Compound & Symmetry & Case & Functional & Result \\
\hline
TcBiO$_5$ & P$\bar{1}$ & - & r²SCAN+rVV10 & shear modulus 16 GPa; Young's modulus 40 GPa \\
HfGaSe$_3$ & R$\bar{3}$ & - & r²SCAN+rVV10 & calculated band gap 0.88 eV \\
La$_2$SrSe$_4$ & I$\bar{4}$2d & K-on-Sr substitution & r²SCAN, against HSE06's band edges & defect's acceptor level, above the valence-band top 0.41 eV; defect's deepest level, from the nearer band edge 0.41 eV; peak of the defect's emission 1.53 eV; defect's classical barrier to capture 0.81 eV \\
antiperovskite AlLa$_3$C & - & - & r²SCAN+rVV10 & shear modulus 37 GPa; Young's modulus 92 GPa \\
BaSrTe2 & P4/mmm & - & r²SCAN+rVV10 & shear modulus 20 GPa; Young's modulus 51 GPa \\
CdK$_2$O$_2$ & Pbcn & - & G₀W₀@r²SCAN (with r²SCAN's spin-orbit coupling added) & calculated least direct gap by G0W0 with spin-orbit coupling 3.30 eV; calculated excess of the least direct gap over the band gap by G0W0 with spin-orbit coupling 0.05 eV \\
Sm₂ScSi₂ & P4/mbm & - & r2SCAN & bulk modulus 83 GPa \\
PbGa$_3$Ni$_3$ & P$\bar{3}$m1 & - & r2SCAN & density 8.98 g/cm³; cohesive energy 3.91 eV/atom; states at Fermi level 0.358 per eV per atom \\
NdAl₃C₃ (0001) & P6₃/mmc & - & r2SCAN & work function 2.01 eV \\
MgSr$_2$TeO$_6$ & I4/m & - & r2SCAN & calculated band gap 3.55 eV \\
Al2W3O12 & Pbcn & - & r2SCAN & formation energy -2.59 eV/atom \\
La3AsN & R-3 & - & r2SCAN & formation energy -1.20 eV/atom \\
FeGe$_2$ & I4/mcm & (101)-oriented surface & r2SCAN & surface energy 1.04 J/m2 \\
LaBi$_6$RuO$_{32}$N$_8$ & Cm & - & r²SCAN+rVV10 & formation energy -0.84 eV/atom \\
SrCs$_2$I$_4$ & Pbam & - & r2SCAN & density 3.82 g/cm³; energy above competing phases 11 meV/atom; cohesive energy 3.04 eV/atom \\
Mg31Zn8GeO40 & P4/m & interstitial H & the study of a defect (r²SCAN, against HSE06's band edges) & defect's formation energy in mid-gap, under the growth that favours it 2.68 eV \\
MnCu$_{10}$SrSb$_4$S$_{13}$ & Fmm2 & - & HSE06 & formation energy -0.49 eV/atom \\
Ti$_3$Al$_3$La$_5$O$_{18}$ & C2/m & - & HSE06 & formation energy -3.42 eV/atom \\
BeSr$_2$As$_2$ & Ibam & (010)-oriented surface & r²SCAN+rVV10 & ionization energy 2.94 eV \\
Be$_2$Pd$_3$I & I4/mmm & - & r2SCAN & volume 16.8 Å³/atom \\
Ni$_3$MgB & Pm$\bar{3}$m & - & r²SCAN+rVV10 & formation energy -0.22 eV/atom \\
K$_2$Rb$_2$OCl$_2$ & I4/mmm & (001)-oriented surface & r²SCAN+rVV10 & surface energy 0.15 J/m2 \\
GaCaSrPN$_4$ & I$\bar{4}$ & Si-on-P substitution & derived from HSE06, and from the study of a defect (r²SCAN, against HSE06's band edges, with one trapped carrier's self-interaction removed) & distance of the dopant's acceptor level from the nearer band edge 0.73 eV \\
Ir$_2$Si & P2/m & (111)-oriented surface & r2SCAN & surface energy 1.68 J/m2 \\